Simulation summary

Within PBEsol+DMFT, CoNi₃ (Imm2) is found to have a largest local d moment surviving at long times in the paramagnet of 1.124 Bohr magnetons, a maximum instantaneous local moment of a d shell of 1.699 Bohr magnetons and a quasiparticle mass renormalization of 2.438.
The (112̄0) surface of Ag₅PdSn₂ (P3m1) (7.7 Å thick film) was studied in r2SCAN, where its WF equals 4.2 eV.
The (101̄1) surface of Ag₂Li₂P₂Sr (R3̄m) (3.7 Å thick film) was studied in rev-vdW-DF2 (remark: doubtful: it includes the strain energy of another functional's geometry), where its γ_surf equals 1.1 J/m^2.
Within PET-OMAD-S (machine-learned potential), Si₂WZr₂ (P4/mbm) is found to have a volume per atom of 17 Å^3/atom.
Within HSE06, Ca2Pd6Ga (C2/m) is found to have an enthalpy of formation of -0.8 eV per atom.
Within PBEsol, neutral antisite palladium on the silver sublattice (Pd_Ag) in AgPd₂Sc (P4/mmm) (supercell size: 32 atoms) is found to have a density of states within about 0.4 eV of the Fermi energy of 0.123 states/eV per atom.
Within PBEsol, CdMgY₂Zn₃ (Cm) is found to have a speed of sound (longitudinal, polycrystalline) of 4.354 km s⁻¹, a transverse wave speed c_T in a polycrystalline solid of 2.372 km s⁻¹ and a Debye temperature from elastic constants of 288.3 K.
Within HSEsol, the (110) surface of TaNb2W8 (C2/m) (9.3 Å film) (remark: doubtful: it includes the strain energy of another functional's geometry) is found to have a γ_surf of 4.3 J/m^2.